Calculated properties

We ran DFT (r2SCAN) on BiVO₄ (space group No. 11) and found that its formation energy is -2.10 eV per atom.
When LiFeIr3Al (space group P-6) is calculated with DFT (r2SCAN), the volume is 13.4 Å³ per atom.
When MnIrSe (space group No. 216) is calculated with DFT (r2SCAN), the shear modulus is 22 GPa and the Young's modulus is 62 GPa.
We ran hybrid DFT (HSE06) on Ga2SiSe (space group Pna21) and found that its net magnetic moment is 0.00 μB per atom.
We ran DD-RSH-CAM with spin-orbit coupling on CsAgHfSe₂S (space group No. 11) and found that its calculated excess of the least direct gap over the band gap by DD-RSH-CAM is 0.05 eV.
We ran DFT (r2SCAN) on a V_Sn⁰ center in MgSnI₄ (space group No. 11) (tin chemical potential at its upper limit) and found that its formation energy is 1.96 eV.
When CdZn₇Se₈ (space group No. 216) is calculated with hybrid DFT (HSE06), the complexity factor of the holes in HSE06 is 1.9, the hole mass in HSE06, in the lightest direction is 0.71 mₑ, the hole mass in HSE06, in the heaviest direction is 0.71 mₑ, the least vertical distance from the holes' band to the next, near its edge, in HSE06 is 0.00 eV, the assured complexity factor of the holes in HSE06 is 1.9 and the assured density-of-states mass of the holes in HSE06 is 1.09 mₑ.
We ran DFT (r2SCAN) on the (102) surface of Na3BO4 (space group P21/c) and found that its ionization potential is 3.87 eV.